{"formula": "Cl-terminated Si(001)-(2×1) under −1.5% in-plane strain", "case": "reaction H(g) + Cl* → HCl(g) (abstraction by a radical) at a surface Si atom, surface supercell of 2.29 nm²", "xc": "transition-state theory on HSE06-D3(BJ)//r²SCAN+rVV10 with a CCSD(T) cluster correction", "remark": "r2SCAN+rVV10 missed its lab check on barriers", "log₁₀ of the rate of crossing the barrier from the gas, per free site, in s⁻¹, at p = 1 Torr and T = 400 °C": 2.0, "log₁₀ of the rate of crossing the barrier from the gas, per free site, in s⁻¹, at p = 1 Torr and T = 600 °C": 2.9, "log₁₀ of the rate of crossing the barrier from the gas, per free site, in s⁻¹, at p = 1 Torr and T = 800 °C": 3.5, "log₁₀ of the rate of crossing the barrier from the gas, per free site, in s⁻¹, at p = 1 Torr and T = 1000 °C": 3.9}
{"formula": "OH-terminated α-cristobalite SiO2(101), 4.9 single SiOH/nm²", "case": "reaction O-WF5* + SiH4 → O-WHF4* + SiH3F (ligand swap with a co-reactant; following O-H* + WF6 → O-WF5* + HF; the grafted W is bonded to one O of the surface), surface supercell of 1.63 nm²", "xc": "transition-state theory on RPBE//r²SCAN+rVV10", "remark": "not checked against measurements", "log₁₀ of the rate of crossing the barrier from the gas, per free site, in s⁻¹, at p = 1 Torr and T = 100 °C": -18.9, "log₁₀ of the rate of crossing the barrier from the gas, per free site, in s⁻¹, at p = 1 Torr and T = 200 °C": -14.6, "log₁₀ of the rate of crossing the barrier from the gas, per free site, in s⁻¹, at p = 1 Torr and T = 300 °C": -11.7, "log₁₀ of the rate of crossing the barrier from the gas, per free site, in s⁻¹, at p = 1 Torr and T = 400 °C": -9.7}